DFT results

Within PBE+U, cubic Cr1 F6 In1 Rb2 [Fm-3m, #225] is found to have a formation energy of -2.9 eV/atom.

Within rVV10, trigonal Al6 Cu2 Ni1 [P-3m1, #164] (remark: doubtful: it includes the strain energy of another functional's geometry) is found to have a formation energy of -0.3 eV/atom.

Within DFT-r2SCAN, tetragonal Hf1 Nb1 O6 Sr2 [P4/mmm, #123] (remark: doubtful: it includes the strain energy of another functional's geometry) is found to have a formation energy of -3.4 eV/atom.

ZrTi7Si8 [Amm2] was studied in DFT-PBE (remark: doubtful: it includes the strain energy of another functional's geometry), where its formation energy equals -0.5 eV/atom.